Simulation summary

Formula & Space group & System & Theory & Remark & VBM depth below vacuum [eV] \\
\hline
trigonal BaCa2P2 & P-3m1 & (10-11)-oriented surface, 7.2 Å thick layer & HISS & - & 3.87 \\
tetragonal lanthanum niobate (LaNbO4) & I41/a & (101)-oriented surface, 9.7 Å thick layer & DFT (r2SCAN) & - & 5.52 \\
ordered In0.5Al0.5Cl3 & - & Cl-site S (S_Cl) in a sheet, 1-in-24 replacement & HISS & doubtful & 8.83 \\
monoclinic HfPt2S2Se4 & C2/m & atomically thin sheet, layer count 1 & HISS+SOC & - & 6.21 \\
orthorhombic PbTi2O5 & Pmmn & (100)-oriented surface, 5.6 Å thick layer & HSE12s & - & 6.13 \\
BaAgInP2 & C2/m & (100) surface, 12.9 Å film & hybrid DFT (HSE06) & - & 3.84 \\
BaZnP & - & slab cut parallel to the (010) plane, ~12 Å thick, indexed on the ordered crystal's axes, outermost Zn replaced by Cd & DFT (r2SCAN) & - & 3.00 \\
Sr2SiO4 & Fddd & (010) surface, 7.6 Å film & mTASK & - & 4.72 \\